DFT results

Task: estimate the r²SCAN+rVV10 result for Cs2BeCrS4 (Fddd).
Answer: cell volume per atom 28.2 Å3/atom

Q: What does r2SCAN give for Ce3CBi (Pm-3m)?
A: The closest Ce–C contact distance is 2.53 Å and the closest Ce–Bi contact distance is 3.58 Å.

Task: estimate the r2SCAN result for Ni2ZnIn (Fm-3m).
Answer: optical reflectivity R at 450 nm 24 %, optical reflectivity R at 550 nm 44 %, optical reflectivity R at 633 nm 55 % and optical reflectivity R at 650 nm 55 %

Task: estimate the r2SCAN result for Li6CrF12 (R-3).
Answer: convex hull distance ΔE_hull 68 meV atom⁻¹, atomization energy per atom 3.96 eV/atom and mass density 2.83 g/cm^3